r2SCAN meta-GGA gives a Ga atom (bonded to 4 O; 3.76 Å from the defect) at interstitial H (charge +1; as a hydroxyl; nearest metals Ga at 2.4 Å, In at 2.7 Å, In at 2.8 Å, Ga at 3.1 Å and Ga at 3.3 Å) in amorphous oxide of In and Ga in the atomic ratio 1:1 (remark: such values missed their lab check; a learned potential made the glass) a quadrupole coupling C_Q of ⁷¹Ga of 8.1 MHz and a field-gradient asymmetry η of 0.44. LAK on r2SCAN geometries gives a Ga atom (bonded to 5 O; 3.16 Å from the defect) at interstitial H (charge -1; as H on metal; nearest metals Ga at 1.7 Å, Zn at 1.7 Å, Ga at 2.5 Å, Zn at 2.7 Å and Ga at 3.0 Å) in amorphous In-Ga-Zn-O (In:Ga:Zn = 1:2:1) (remark: such values missed their lab check; a learned potential made the glass; usually not the lowest form at this charge; includes a lasting rearrangement of the glass) a quadrupole coupling C_Q of ⁷¹Ga of 16.9 MHz.